Calculated properties

r2SCAN+rVV10 gives the (01-15) surface of Ba4O3 [R-3m] a surface energy of 0.44 J m-2.

a model fitted to full electron-phonon transport (PBEsol, on bands fitted to HSE06's) predicts that ordered Mg0.75Cd0.25O [Cmmm] (carriers: electrons) has a maximum n-type power factor (direction-averaged, from a model fitted to full matrix elements) of 4.0 μW/(cm K²).

DFT-r2SCAN gives Pr6Ga11NbO28 [C2] (remark: 4f moments left out) a magnetic moment of 0.00 Bohr magnetons per atom.

r2SCAN+rVV10 predicts that BaSc2Bi2O [P4/mmm] has a magnetic moment of 0.00 Bohr magnetons per atom.

the Boltzmann equation for a metal (on r2SCAN's electron-phonon coupling, with PBEsol's spin-orbit correction) gives GeSbTe3 [R3m] (remark: relaxed again to a c axis 6% longer than its try's) an electron mean free path λ at 300 K (r2SCAN, with any SOC correction) of 4.3 nm and a phonon contribution to the electrical resistivity at 300 K at the r2SCAN level, with any spin-orbit coupling (SOC) correction included of 59.83 μΩ·cm.

DFT-r2SCAN predicts that antiperovskite Ca3BiN has a κph,a (300 K, r2SCAN BTE) of 5.11 W/mK, a lattice contribution to the thermal conductivity along b at 300 K (Boltzmann transport, r2SCAN meta-GGA) of 5.11 W/mK, a c-axis κ_lat at 300 K from first-principles Boltzmann transport (r²SCAN) of 5.11 W/mK, a mean free path above which phonons carry half of the heat at 300 K (Boltzmann transport, r²SCAN) of 9.1 nm, an average lattice thermal conductivity κL at 300 K without isotope scattering (Boltzmann transport equation, r2SCAN) of 5.17 W/mK and a four-phonon scattering fraction for heat-carrying modes at 300 K from the Boltzmann transport equation with r2SCAN of 8.0 %.

DFT-r2SCAN gives BiPt2Te3 [P-3m1] a modulus of elasticity in shear of 26 GPa and a Young's modulus (Y) of 68 GPa.

DFT-r2SCAN gives Ba4InTaO8 [Cmmm] a formation energy of -2.95 eV atom⁻¹.

r2SCAN+U gives CuNiV4O12 [P-1] a bulk elastic modulus of 55 GPa.

DFT-r2SCAN gives NaNi4H8 [I-4m2] a formation energy of 0.02 eV atom⁻¹.

DFT-r2SCAN gives Na3Sr3Zn [Imm2] a signed spin polarisation of the current (majority +, minority −) of 0.00 %, a lowest Drude plasma frequency in any crystal direction of 3.08 eV, a largest principal plasma frequency of 3.85 eV, a ρλ product of 22.4 10⁻¹⁶ Ω m², a ρλ along the best axis of 18.6 10⁻¹⁶ Ω m² and a ρ × λ (worst-case axis) of 25.4 10⁻¹⁶ Ω m².

DFT-r2SCAN gives Fe6AlB2 [Immm] a width of the hyperbolic energy window of 0.00 eV, a chroma of 2, a CIE L* of 79, a CIELAB red–green component of 0.00, a b* value of 2 and a minimum plasma frequency over polarization directions of 2.82 eV.

r2SCAN+rVV10 gives KGaSb4 [Pnma] a κph,a (300 K, r2SCAN BTE) of 0.79 W/mK, a lattice contribution to the thermal conductivity along b at 300 K (Boltzmann transport, r2SCAN meta-GGA) of 3.37 W/mK, a c-axis κ_lat at 300 K from first-principles Boltzmann transport (r²SCAN) of 0.73 W/mK, a mean free path above which phonons carry half of the heat at 300 K (Boltzmann transport, r²SCAN) of 17.9 nm, an average lattice thermal conductivity κL at 300 K without isotope scattering (Boltzmann transport equation, r2SCAN) of 1.65 W/mK and a four-phonon scattering fraction for heat-carrying modes at 300 K from the Boltzmann transport equation with r2SCAN of 13.0 %.

DD-r2SCANH gives Ho2MgTiO6 [P21/c] (remark: 4f levels left out) a DD-r²SCANH Eg(min. direct) − Eg(fundamental) of 0.15 eV.

Boltzmann equation in r2SCAN+rVV10 predicts that CaLa2S4 (calcium lanthanum sulfide) [I-42d] has a wave-like tunneling fraction of the lattice thermal conductivity at 300 K from the Boltzmann transport equation with r2SCAN of 11.47 %, an anisotropy factor κ_lat(max)/κ_lat(min) at T = 300 K from the BTE with the r2SCAN meta-GGA of 1.17, a lowest directional κL at 300 K (r2SCAN, phonon BTE) of 1.80 W/mK, a r2SCAN Boltzmann-equation mean phonon linewidth relative to frequency at 300 K of 2.13 % and an isotropically averaged lattice contribution to the thermal conductivity at 300 K (vdW-corrected r2SCAN) of 2 W/mK. Experiment gives CaLa2S4 (I-43d) a thermal conductivity of 1.7 W/(m K).

r2SCAN, with independent particles predicts that Bi4InTe7 [P-3m1] has an imaginary part of the film's refractive index at 193 nm of 1.11 and a real part of the film's complex refractive index at 193 nm of 1.29.

DFT-r2SCAN gives Ca7Pd2Au2 [Imm2] a formation energy of -0.62 eV atom⁻¹.

DFT-r2SCAN gives ZnAlAsS [R3m] a lattice contribution to the thermal conductivity at 300 K, maximized over direction (Boltzmann equation, r2SCAN functional) of 17.56 W/mK.

r2SCAN+rVV10 predicts that Sr3Se2S [Cc] has an atomic volume of 39.4 Å3/atom.

r2SCANh predicts that LuInO3 [P63cm] (remark: without LO-TO splitting) has an ω_max(Γ) of 658 cm^-1.

DFT-r2SCAN gives BaFeO4 [I41/a] a formation energy of -1.86 eV atom⁻¹.

DFT-r2SCAN predicts that NaC10NF14 [P-1] has a formation energy of -1.21 eV atom⁻¹.

r2SCAN+rVV10 gives SrCaZn2 [Pmc21] a calculated bandgap energy of 0.00 eV.

r2SCAN+U predicts that a (111)-oriented surface of chalcopyrite BeGeN2 (remark: may be polar) has a surface energy of 2.88 J m-2.